Calculated properties

polar orthorhombic (Pca21) HfO<sub>2</sub> with Cd on 6.25% of the cation sites and compensating vacancies on 3.12% of the O sites, cell relaxed to zero stress, single Hf<sub>30</sub>Cd<sub>2</sub>O<sub>62</sub> SQS, lowest-energy polarization inversion path found with no imposed uniformity, 32 f.u. by GGA-PBEsol (remark: not checked against measurements) -> switching barrier 31.3 meV per formula unit
wurtzite GaN with Ca on 4.17% of the cation sites and Ta on 2.08% of the cation sites, stress-free, one quasi-random Ga45Ca2TaN48 cell, uniform polarization reversal through the layered hexagonal structure by r2SCAN+rVV10 (remark: not checked against measurements) -> switching barrier 425.3 meV per formula unit, energy of the reversed state relative to the start, with the dopants left in place 0.8 meV per formula unit, spontaneous polarization (half the charge switched along c) 130.9 μC/cm²
Y- and F-doped o-Hf<sub>0.5</sub>Zr<sub>0.5</sub>O<sub>2</sub> (Pca2₁), Y on 6.25% of cation sites and F on 3.12% of anion sites, unstressed, a single quasi-random Hf<sub>15</sub>Zr<sub>15</sub>Y<sub>2</sub>O<sub>62</sub>F<sub>2</sub> supercell, uniform P reversal in which polar and spacer layers trade places by r2SCAN+rVV10 (remark: not checked against measurements) -> switching barrier 73.1 meV per formula unit, energy of the reversed state relative to the start, with the dopants left in place 35.8 meV per formula unit, spontaneous polarization (half the charge switched along c) 50.9 μC/cm²
wurtzite AlN with Zn on 12.5% of the cation sites and Si on 12.5% of the cation sites, stress-free, one quasi-random Al36Zn6Si6N48 cell, uniform polarization reversal through the layered hexagonal structure by GGA-PBEsol (remark: not checked against measurements) -> switching barrier 249.7 meV per formula unit, energy of the reversed state relative to the start, with the dopants left in place -1.2 meV per formula unit, spontaneous polarization (half the charge switched along c) 136.4 μC/cm²
polar orthorhombic (Pca21) ZrO2 with Ce on 6.25% of the cation sites, (111) film at +2% biaxial strain, one quasi-random Zr30Ce2O64 cell, uniform polarization reversal with the polar and spacer layers swapping roles by HSE06 on r2SCAN+rVV10 geometries (remark: not checked against measurements) -> switching barrier 19.3 meV per formula unit
polar orthorhombic (Pca21) HfO<sub>2</sub> with Sc on 3.12% of the cation sites and Nb on 3.12% of the cation sites, 0 GPa, one Hf<sub>30</sub>ScNbO<sub>64</sub> quasirandom supercell, spatially uniform +P to −P switching, tetragonal pathway by r²SCAN (remark: not checked against measurements) -> switching barrier 82.5 meV per formula unit, energy of the reversed state relative to the start, with the dopants left in place -0.3 meV per formula unit, spontaneous polarization (half the charge switched along c) 52.2 μC/cm²
wurtzite AlN with Mg on 25% of the cation sites and Ta on 12.5% of the cation sites, (0001) film at +2% biaxial strain, one quasi-random Al30Mg12Ta6N48 cell, lowest unconstrained path found for polarization reversal in 48 formula units by r2SCAN+rVV10 (remark: not checked against measurements) -> switching barrier 53.2 meV per formula unit
wurtzite GaN co-doped with Mg (16.7% of cation sites) and Zr (16.7% of cation sites), unstressed, one Ga<sub>32</sub>Mg<sub>8</sub>Zr<sub>8</sub>N<sub>48</sub> SQS, uniform polarity inversion across the flat-layer hexagonal state by LDA (remark: not checked against measurements) -> switching barrier 215.2 meV per formula unit, energy of the reversed state relative to the start, with the dopants left in place -1.8 meV per formula unit, spontaneous polarization (half the charge switched along c) 120.6 μC/cm²
polar orthorhombic (Pca21) HfO<sub>2</sub> with Gd on 3.12% of the cation sites and Nb on 3.12% of the cation sites, 0 GPa, one Hf<sub>30</sub>GdNbO<sub>64</sub> quasirandom supercell, spatially uniform +P to −P switching, tetragonal pathway by LDA (remark: not checked against measurements) -> switching barrier 69.4 meV per formula unit, energy of the reversed state relative to the start, with the dopants left in place -1.9 meV per formula unit, spontaneous polarization (half the charge switched along c) 56.7 μC/cm²
wurtzite Al<sub>0.67</sub>Sc<sub>0.33</sub>N doped with 16.7% B on the cation sites, (0001)-oriented film at -2% biaxial strain, single Al<sub>24</sub>Sc<sub>16</sub>B<sub>8</sub>N<sub>48</sub> special quasirandom structure, lowest unconstrained polarization-switching path found for 48 formula units by LDA (remark: not checked against measurements) -> switching barrier 53.2 meV per formula unit
Nb- and N-doped o-Hf<sub>0.5</sub>Zr<sub>0.5</sub>O<sub>2</sub> (Pca2₁), Nb on 6.25% of cation sites and N on 3.12% of anion sites, 0 GPa, one Hf<sub>15</sub>Zr<sub>15</sub>Nb<sub>2</sub>O<sub>62</sub>N<sub>2</sub> quasirandom supercell, spatially uniform +P to −P switching, tetragonal pathway by GGA-PBEsol (remark: not checked against measurements) -> switching barrier 51.4 meV per formula unit, energy of the reversed state relative to the start, with the dopants left in place -2.3 meV per formula unit, spontaneous polarization (half the charge switched along c) 54.0 μC/cm²
polar orthorhombic (Pca21) ZrO2 with Mg on 3.12% of the cation sites and compensating vacancies on 1.56% of the O sites, (111) film at -3% biaxial strain, one quasi-random Zr31MgO63 cell, lowest unconstrained path found for polarization reversal in 32 formula units by LDA (remark: not checked against measurements; the path passes a structure below both polar states) -> switching barrier 19.8 meV per formula unit